{"compound": "baddeleyite (ZrO2)", "system": "v_O–Nb_Zr pair, charge -1, spin 1, on the O site with 4 Zr at a mean 2.21 Å, about C1 symmetry, nucleus: Zr with 6 O at 2.08 to 2.20 Å, 3.31 Å from the atom with the most spin", "method": "PBEsol on HSE06 geometries", "remark": "not checked against measurements", "e²qQ/h (⁹¹Zr) [MHz]": -39.8}
{"compound": "HfZrO4", "space_group": "Pc", "system": "F on O's site next to Ti on Hf's site, polar orthorhombic phase, Hf and Zr in alternate (001) planes, charge -1, spin 1, on the O site with 2 Hf and 1 Zr at a mean 2.11 Å, about C1 symmetry, nucleus: Zr with 7 O at 2.05 to 2.26 Å, 3.89 Å from the atom with the most spin", "method": "PBEsol on HSE06 geometries", "remark": "not checked against measurements; the sign means little, as η is near 1", "e²qQ/h (⁹¹Zr) [MHz]": 15.0}
{"compound": "baddeleyite-type HfO2", "system": "Zr_Hf–Si_Hf pair, charge +1, spin 1/2, about C1 symmetry, nucleus: Zr with 7 O at 2.01 to 2.52 Å, part of the defect, 4.1 Å from the atom with the most spin", "method": "hybrid DFT (HSE06)", "e²qQ/h (⁹¹Zr) [MHz]": -64.7, "electric field gradient asymmetry parameter": 0.29, "integrated spin magnetization in the atom's Voronoi volume [electrons]": 0.000, "d-projected spin magnetization within the atom's PAW sphere [electrons]": -0.001}
{"compound": "ZrSiO4", "space_group": "I41/amd", "system": "N on O's site next to Y on Zr's site, charge 0, spin 1, about Cs symmetry, nucleus: Zr with 7 O at 2.06 to 2.30 Å and 1 N at 2.26 Å, 2.26 Å from the atom with the most spin", "method": "hybrid DFT (HSE06)", "e²qQ/h (⁹¹Zr) [MHz]": -15.9, "electric field gradient asymmetry parameter": 0.80, "integrated spin magnetization in the atom's Voronoi volume [electrons]": -0.018, "s-orbital spin population in the atom's PAW sphere [electrons]": -0.004, "integrated p spin density inside the atomic PAW sphere [electrons]": -0.001, "d-projected spin magnetization within the atom's PAW sphere [electrons]": -0.015}
{"compound": "sapphire (Al2O3)", "system": "Zr_Al–La_Al pair, charge +2, spin 1/2, about C1 symmetry, nucleus: Zr with 6 O at 2.00 to 2.10 Å, part of the defect, 5.41 Å from the atom with the most spin", "method": "hybrid DFT (HSE06)", "e²qQ/h (⁹¹Zr) [MHz]": -29.6, "electric field gradient asymmetry parameter": 0.02, "integrated spin magnetization in the atom's Voronoi volume [electrons]": 0.000}
{"compound": "AlN", "system": "Zr_Al–Y_Al pair, charge 0, spin 1/2, about Cs symmetry, nucleus: Zr with 5 N at 2.05 to 2.72 Å, part of the defect and with the most spin", "method": "hybrid DFT (HSE06)", "remark": "not checked against measurements; the sign means little, as η is near 1", "e²qQ/h (⁹¹Zr) [MHz]": 13.0, "electric field gradient asymmetry parameter": 0.98}